* Ti3SeS2 (Cm), -0.8% [100] uniaxial strain: DFT (LDA) (remark: doubtful) density of states within about 0.2 eV of the Fermi energy 0.205 states/eV per atom
* NaO3Cl (P2_1/m): DFT-PBEsol G_Hill 6.76 GPa, isotropic Young's modulus in the Voigt–Reuss–Hill (VRH) scheme 18.57 GPa, Poisson's ratio (Voigt–Reuss–Hill average) 0.374, longitudinal sound velocity vl (polycrystalline) 3.639 km/s, transverse elastic wave velocity in the polycrystal 1.631 km/s; vs expt.: NaO3Cl (P213): longitudinal speed of sound 4.29 km/s (298 K); NaO3Cl (cubic, P213): shear modulus 13.8 GPa (298 K, Hill average of single-crystal constants, ultrasonic pulse), Poisson's ratio 0.271 (298 K, Hill average of single-crystal constants, ultrasonic pulse), transverse speed of sound 2.358 km/s (298 K, Hill average of single-crystal constants, ultrasonic pulse)
* ordered ZrS1.5Se0.5, two-dimensional (2D) nanosheet: GLLB-SC (remark: doubtful) me* 1.67 m₀
* MoS2, two-dimensional (2D) nanosheet, in-plane uniaxial ε = +1.5%, ⊥ shortest lattice translation, other dimensions kept constant: SevenNet-l3i5 (machine-learned potential) strain energy per atom 2.275 meV per atom, in-plane uniaxial stress (+ tensile, − compressive) 1.637 N/m
* In6P2As3Sb (Cm): DFT-PBEsol volumetric mass density 5.391 g/cm^3, average nearest-neighbor distance ⟨dNN⟩ 2.597 angstrom, length of lattice vector a 18.70 angstrom, lattice parameter b 4.305 angstrom, lattice parameter c 8.629 angstrom, ∠(a, c) of the conventional cell 103.3 °
* TiNbO4 (Pca21), -3.6% biaxial strain in the (100) plane, other dimensions held: DFT-PBE maximum spin magnetic moment on a single atom 0.216 μ_B, strain energy per atom 38.87 meV per atom, half-trace of the in-plane stress tensor (compression negative) -14.81 GPa
* SnGe (F-43m): DFT-r2SCAN bulk elastic modulus 56 GPa
* ordered W0.25Mo0.75Se0.75Te1.25 (Pm): PBE+D3(BJ) cell volume per atom 22.7 A^3/atom